Formula & Space group & System & Method & Result \\
\hline
Fe1 Mn3 Nb4 & Pmmm, orthorhombic & neutral Nb-on-Mn antisite defect (site 2 of 2), 32-atom host supercell & r²SCAN & D(E) averaged from about 0.4 eV below to about 0.4 eV above E$_F$ 0.578 states/eV per atom; spin polarization ratio near the Fermi energy 21.69 %; total spin magnetic moment of the cell 3.631 Bohr magnetons; largest local spin magnetic moment μ$_{spin}$ 1.760 Bohr magnetons \\
In4 Pd2 Rh1 & I4/mmm, tetragonal & neutral Pd-on-Rh antisite defect, 28-atom host supercell & PBEsol & D(E) averaged from about 0.4 eV below to about 0.4 eV above E$_F$ 0.449 states/eV per atom \\